First-principles data

Calculations on S substituting for Se (3-fold site) in Cr4SbSe8 (R-3m) (1 in 16) with LDA yield an electronic density of states near the Fermi level (within about 0.4 eV) of 0.457 states/eV per atom, a spin polarization near the Fermi level of 88.20 %, a total spin moment ms of the cell of 22.12 Bohr magnetons and a largest local magnetic moment (spin contribution) of 3.379 Bohr magnetons.

Calculations on an Y substitutional on Ca (18-fold site) in Ca3Mg7In4 intermetallic (P-1, triclinic) (1 out of 6) with HSE06 yield an electronic density of states near the Fermi level (within about 0.4 eV) of 0.371 states/eV per atom.

With r2SCAN, we obtain for a neutral vacancy on the Zn sublattice (site 3 of 3) in ScZr4Zn5 intermetallic (P4/mmm, tetragonal) (40-atom simulation cell) an electronic density of states near the Fermi level (within about 0.4 eV) of 0.677 states/eV per atom.

Calculations on the zirconium titanium vanadium nitride Zr2Ti3V3N4 (Pm, monoclinic) with r2SCAN yield an electronic density of states near the Fermi level (within about 0.4 eV) of 0.593 states/eV per atom.

Calculations on VRh3Ga2 (P4/mmm) with HSEsol yield an electronic density of states near the Fermi level (within about 0.4 eV) of 0.359 states/eV per atom.

Calculations on a neutral vacancy on the Ge sublattice (site 3 of 5) in Ge5Si8Sn (R3m, rhombohedral) (42-atom simulation cell) with HSE06 (remark: doubtful: a label or description may not fit the structure that was computed) yield an electronic density of states near the Fermi level (within about 0.4 eV) of 0.125 states/eV per atom.

With r2SCAN, we obtain for an Al substitutional on Si (site 5 of 5) in ordered Sn1.5Si2.5GeC3 (P1, triclinic) (1 out of 10) an electronic density of states near the Fermi level (within about 0.4 eV) of 0.037 states/eV per atom.

With r2SCAN, we obtain for a Ni substitutional on Zn (3-fold site) in Sr2PdZn5 intermetallic (P21/m, monoclinic) (1 out of 20) an electronic density of states near the Fermi level (within about 0.4 eV) of 0.463 states/eV per atom.

Calculations on Fe2Pt (Pnma) with PBEsol yield an electronic density of states near the Fermi level (within about 0.4 eV) of 1.030 states/eV per atom, a spin polarization near the Fermi level of -29.95 % and a largest local magnetic moment (spin contribution) of 2.742 Bohr magnetons.

Calculations on a neutral vacancy on the Ba sublattice in barium silver indium selenide BaAg2InSe4 (I-42m, tetragonal) (32-atom simulation cell) with optB88-vdW (remark: doubtful: the average over energy may be far from the value at the Fermi level itself, and can even change the other way) yield an electronic density of states near the Fermi level (within about 0.4 eV) of 0.411 states/eV per atom.

Calculations on a Sn substitutional on vanadium in vanadium tungsten tantalum carbide VWTaC3 (P3m1, trigonal) (1 out of 4) with LDA yield an electronic density of states near the Fermi level (within about 0.4 eV) of 0.461 states/eV per atom.

Calculations on a neutral Zr-on-Ti antisite defect (site 1 of 2) in zirconium titanium nitride Zr4Ti3N7 (P-1, triclinic) (28-atom simulation cell) with rMS-RPBEl yield an electronic density of states near the Fermi level (within about 0.4 eV) of 0.365 states/eV per atom.

With PBEsol, we obtain for Pb substituting for La in La2CuO4 (Cmce) (1 in 8) an electronic density of states near the Fermi level (within about 0.4 eV) of 0.188 states/eV per atom.

With PBEsol, we obtain for an Al substitutional on Pt in Pt2In3 intermetallic (P-3m1, trigonal) (1 out of 12) an electronic density of states near the Fermi level (within about 0.4 eV) of 0.258 states/eV per atom.

Calculations on a C substitutional on N in titanium zinc indium nitride Ti4ZnInN2 (P-6m2, hexagonal) (1 out of 8) with HSE06 yield an electronic density of states near the Fermi level (within about 0.4 eV) of 0.317 states/eV per atom.

With SOGGA, we obtain for a W substitutional on Sb in enargite-type Cu3S4Sb (1 out of 4) an electronic density of states near the Fermi level (within about 0.4 eV) of 0.289 states/eV per atom.